Calculated properties

With GGA-PBEsol, we obtain for the point defect La(Al) in cubic AlP (neutral) (remark: from a small supercell, whose images affect the defect strongly) a d_La–P (4 nearest P) of 2.74 Å and a k_stretch(La–P) for the 4 nearest P atoms of 6.9 eV/Å².